First-principles data

L12 Ag3Au; PBEsol; density: 12.97 g/cm³; mean distance to the nearest neighbour: 2.867 Å; lattice constant a: 4.055 Å; mean distance from Ag to its 12 nearest neighbours: 2.867 Å; mean distance from Au to its 12 nearest neighbours: 2.867 Å